Task: estimate the r²SCAN result for orthorhombic La4RuSn3 intermetallic in Pmm2, #25.
Answer: 5d orbital population per La atom (occupied states) 2.1, occupied La 5d band center relative to the Fermi level -1.75 eV, 4f orbital population per La atom (occupied states) 0.2, occupied La 4f band center relative to the Fermi level -1.51 eV, 4d orbital population per Ru atom (occupied states) 7.4 and occupied Ru 4d band center relative to the Fermi level -2.02 eV